Calculated properties

## Ni5Ga (C2/m, no. 12)
DFT-r2SCAN results
mean Bader charge (Ni): -0.09 e
mean Bader charge (Ga): 0.43 e

## Mn3Pt12Sn (P4/mmm, no. 123)
DFT-r2SCAN results
calculated band gap with spin-orbit coupling: 0.00 eV

## LaScRhSi2 (I-4m2, no. 119)
DFT-r2SCAN results
states at the Fermi level: 0.52 per eV per atom

## Li2NpO3 (Cmmm, no. 65)
r2SCAN+U results
formation energy: -2.82 eV/atom